First-principles data

GGA-PBEsol predicts that ordered Sc0.5In0.5N(11-20) (R-3m) (8.1 Å thick film) has a workfunction of 4.2 eV. GGA-PBE gives the (10-10) surface of In2AlP3 (P-3m1) (9.9 Å film) a workfunction of 4.4 eV. SevenNet-l3i5+D3(BJ) (machine-learned potential) gives SnGeSi2O8 (Pm) a Debye temperature from elastic constants of 792.3 K. GGA-PBEsol predicts that a N atom occupying an O lattice site (site 2 of 3) in SnSe2O6 (P21/c) (with 4.17% nitrogen) has a net μ_spin per cell of 1.001 Bohr magnetons and a maximum spin magnetic moment on a single atom of 0.561 Bohr magnetons.